Simulation summary

| crystal | method | remark | E_segr vs the solute in its ground-state site in bulk Ru (<0 = bound) [eV] |
|---|---|---|---|
| Zr diffusion along the [1-100] symmetric tilt boundary with a (11-21) boundary plane in hcp Ru | r²SCAN | this method missed its lab check | -0.54 |